Computed values

According to harmonic transition-state theory on RPBE//rev-vdW-DF2, the reaction HCl* + O* → OH* + Cl* on Ni/Si-terminated NiSi(010) (axes b < a < c) has a common logarithm of the rate constant of the forward reaction in s⁻¹ per site, at 200 °C and unit coverages of 11.2, a common logarithm of the rate constant of the forward reaction in s⁻¹ per site, at 300 °C and unit coverages of 11.2, a common logarithm of the rate constant of the forward reaction in s⁻¹ per site, at 400 °C and unit coverages of 11.2 and a log10 of the reverse rate constant in s⁻¹ at 300 °C, per site at unit coverages of 3.4.
According to RPBE on rescaled r2SCAN geometries, a substrate-free layer, 2.9 nm thick, parallel to the (110) plane of molybdenum in No. 229 (13 layers of atoms, upper face decorated with ordered hydrogen adatoms (7.1 nm⁻²), J ∥ [1-1-1], T = 300 K) (remark: not checked against measurements) has a ballistic conductance divided by width (Gb/W) of 43.3 G₀/nm, a ballistic conductance per unit cross-sectional area of 1.15 ×10¹⁵ S/m², a per-area ballistic conductance ratio (G/A)/(G/A)_bulk of 0.942, a conductivity relative to bulk at the same constant relaxation time of 0.756 and a ballistic conductance ratio G/G_clean (same crystallographic direction) of 0.914.
At the RPBE level, diffusion of O along the fcc Cu Σ5 (310)[001] symmetric tilt GB (remark: the same calculation in r2SCAN missed its lab check) shows a segregation energy, E_seg, with respect to the most stable bulk site in Cu (negative for attraction) of -0.88 eV.
According to ωB97X-D3(BJ), gaseous VO2(OH)⁺ (doublet, cation of: hydroxodioxovanadium) has a shortest V–O bond length (central atom to ligand) of 1.527 angstrom, a max. central atom-ligand distance d(V-O) of 1.717 angstrom, a minimum O-V-O angle of 103 degrees and a largest O–V–O bond angle of 113 degrees.
According to ωB97M-V/SMD//B3LYP-D4, the aqueous-phase peracetic acid oxidation of the Ge-Si bond in a Ge(GeH3)(SiH3)(OH)-SiH3 cluster representing SiGe (explicit solvation by 3 extra waters, 1 molar etchant, oxidation in more than one elementary step) (remark: this method missed its lab check) has a free energy of the pre-reaction complex with respect to the isolated reactants at 25 °C of 12.0 kJ mol⁻¹, a Gibbs energy of activation Δ‡G for TS1 measured from the isolated reactants (formation of the Si-O bond, 25 °C) of 83.1 kJ mol⁻¹, a Gibbs energy at 25 °C of intermediate 1 (bond not yet cleaved) with respect to the infinitely separated reactants of 71.1 kJ mol⁻¹, a Gibbs energy of the second intermediate relative to the separated reactants (with the bond whole, 25 °C) of 56.1 kJ/mol, a Gibbs energy of the third transition state relative to the separated reactants (Ge-O forms, Ge-Si breaks and O-O breaks, 25 °C) of 69.3 kJ/mol and a ΔG of the product complex vs. separated reactants (25 °C) of -432.6 kJ mol⁻¹.
At the HSE06-D3(BJ)//r2SCAN+rVV10 level, the reaction Hf(py)* + 4 F* → Hf vacancy + HfF4(py)(g) (py = pyridine) at a top Hf atom (originally bonded to already come out onto the surface, 6.3 Å from its site, and has 6 F) on fluorinated monoclinic HfO2(-111) surface at a F coverage of 18.3 nm⁻² (reconstructed surface, 1.31 nm² cell) (remark: not checked against measurements; the surface has many rebuilt forms, and lower ones may exist; the surface is metastable, as it has a lower form) shows an E_des of the etch product of 3.27 eV.
According to r2SCAN, PbTi2C MAX phase (remark: not checked against measurements) has a C p-state weight in the summed PDOS at EF of 2 %.
At the PBE0-D3(BJ)//ωB97X-D3(BJ) level, the gas-phase dissociative ionization e⁻ + Rh(NH2)(chd) → Rh(chd) + NH2⁺ + 2 e⁻ (chd: 1,3-cyclohexadiene) (remark: not checked against measurements) shows a 0 K thermochemical threshold energy of 14.60 eV.
According to HSE06, a Mg atom occupying a B lattice site in c-boron phosphide (remark: not checked against measurements) has a trap level Et − Ev (0/-) of 0.57 eV and a trap depth Ec − Et (0/-) of 1.39 eV.
According to rev-vdW-DF2, the band of the Si-H stretch of SiH2 bonded to two Ge (4 modes per cell) at the reacting site before the step H* + H* → H2(g) (with both atoms from the first of two neighbouring top atoms that aren't dimerised (SiH-H and SiH-H); each site atom also has an outer H) on H-covered Ge(001)-2×1, with its top layer of Si (in-plane cell area of 2.6 nm²) has an intensity-weighted mean harmonic frequency of 2095 cm-1.
According to PBEsol, atomic site-swapping disorder in rhodium aluminide in No. 221 (chemical long-range order 0.75 on a scale from 0 for random to 1 for ordered) has a typical Al–Al NN distance of 2.72 angstrom, a typical distance d(Al–Rh) to the closest Rh atom of 2.50 angstrom and a typical Rh–Rh NN distance of 2.76 angstrom.
At the r2SCAN-D4//ωB97X-D3(BJ) level, the gas-phase electron-impact dissociative ionization e + Ti(SiH3)Cl3 → TiCl3⁺ + SiH3 + 2e (remark: not checked against measurements) shows a 0 K thermochemical threshold energy of 10.39 eV.
At the PBEsol ΔSCF on r2SCAN+rVV10 geometries level, a surface O atom (bonded to Si, and to Hf of the adsorbate; accepting an H bond from N; level with the adsorbate-free surface's top heavy atom) beside intact adsorbed HfCl4 on (0001)-oriented β-Si3N4 with surface concentrations of 6.0 × 10¹⁴ OH/cm² and 6.0 × 10¹⁴ NH/cm² (surface coverage 0.67 nm⁻²) (remark: its lab check passed, but had no case like this; the surface is metastable, as it has a lower form; a bond of the surface opens) shows an O 1s binding energy (referenced to the vacuum level of the adsorbate-free surface, calibrated to one measured line) of 537.06 eV.
At the r2SCAN-D4/SMD//B3LYP-D4 level, the aqueous cleavage of the Si-H bond of Si(AsH2)(SiH3)(OH)-H (a cluster model of silicon with arsenic) by F⁻ (1 M etchant, 3 more waters treated explicitly, associative channel, distinct from the lowest-lying path found) (remark: this method missed its lab check) shows a ΔG‡ at 25 °C (maximum rise in G from the reactants or any prior minimum) of 69.2 kJ mol⁻¹.
At the transition-state theory on rev-vdW-DF2//r2SCAN+rVV10 level, the reaction O-[C4H12NSi]* + MoCl5 → O-MoCl4* + [C4H12NSi]Cl at a full inhibitor layer of bis(dimethylamino)dimethylsilane (bound by SiMe2(NMe2)2 + H* → SiC4H12N* + C2H7N; 1.8 per nm²) on amorphous Al2O3 with 7.2 OH per nm² (1.11 nm² cell, gas at 10 Pa) (remark: not checked against measurements; an unconfirmed saddle; one patch of a glass that a learned potential made; other bonds change too; the slab has a lower form; with estimated vibrations) shows a log10 of the rate constant from the adsorbed state in s⁻¹ at 400 °C of 1.9.
According to PBE0-D3(BJ)//ωB97X-D3(BJ), the gas-phase ion-pair formation e⁻ + Ni(dmap) → Ni⁻ + dmap⁺ (rearranged) + e⁻ (dmap: 1-dimethylamino-2-propoxo) (remark: not checked against measurements; the double hybrid and the other functionals disagree) has a 0 K thermochemical threshold energy of 7.38 eV.
According to r2SCAN+rVV10, the band of the rock of CH3 bonded to Si (mixed with the wag of SiH2 bonded to C and Si; 2 modes per cell) at the reacting site after the step SiH3CH3(g) → SiH2CH3* + H* (at an adatom and the nearest rest atom (bare Si and bare Si)) on clean Si(111)-2×2 with adatoms (in-plane cell area of 1.5 nm²) (remark: the product may have lower forms) has an intensity-weighted mean harmonic frequency of 874 cm-1 and a harmonic wavenumber with deuterium substituted for hydrogen of 680 cm-1.
According to r2SCAN+rVV10, the etch reaction AgCl(s) + CF3COOH(g) → Ag(CF3COO)(g) + HCl(g) of bulk solid phase of AgCl in Fm-3m has an overall energy of reaction per atom etched of 2.94 eV.
At the HSE06 on r2SCAN geometries level, an In atom (bonded to 5 O at 2.09 to 2.22 Å) in In-Zn-O in the amorphous phase (In:Zn at. ratio 1:1) (defect-free, melt-quenched sample 1) (remark: such values missed their lab check, which had only other elements; a learned potential made the glass; the sign means little, as η is near 1) shows a C_Q (e²qQ/h) of ¹¹⁵In of -188 MHz.
At the scalar-relativistic PBE0 level, the La + Os system (two neutral atoms in free space) (lowest electronic state found, relative to the separated-atom limit) (remark: not checked against measurements) shows a two-body interaction energy at 0.4 Å separation of 8942.9 eV, a two-body interaction energy at 0.45 Å separation of 6218.8 eV, a two-body interaction energy at 0.5 Å separation of 4475.0 eV, a two-body interaction energy at 0.6 Å separation of 2461.2 eV, a two-body interaction energy at 0.7 Å separation of 1407.1 eV and a two-body interaction energy at 0.8 Å separation of 835.8 eV.
According to HSE06 on r2SCAN geometries, an O atom (bonded to 4 In; 3.85 Å from the defect) at an O vacancy holding one H (charge +1; as H on metal; the missing O was bonded to 4 In; nearest metals In at 2.0 Å, In at 2.1 Å, In at 2.4 Å, In at 2.4 Å and In at 3.7 Å) in am-In2O3 (remark: such values missed their lab check; a learned potential made the glass; the sign means little, as η is near 1) has a C_Q(¹⁷O) of -1.59 MHz.
According to PBE0-D3(BJ)//ωB97X-D3(BJ), SiCl(NH2)2 → Si(NH2)2 + Cl (gas phase) (remark: not checked against measurements) has a bond dissociation energy at 0 K of 2.91 eV.
At the HSE06 (partly with r2SCAN force constants) + T-matrix and Boltzmann transport level, an Ag atom occupying a Mg lattice site in rock salt magnesium oxide (charge state -1, free-carrier scattering neglected, defect concentration 1 × 10²⁰ cm⁻³) (remark: the same calculation in r2SCAN missed its lab check on dopants that give free carriers; the defect's scattering is probably a little low) shows a loss of lattice thermal conductivity (LTC) at room temperature of 26 % and a defect-induced thermal resistivity at room temperature of 6.5 m K/kW.
At the RPBE level, a Ti adatom on Co(0001) (remark: the same calculation in r2SCAN+rVV10 missed its lab check on barriers) shows a lowest hopping diffusion barrier of 0.182 eV.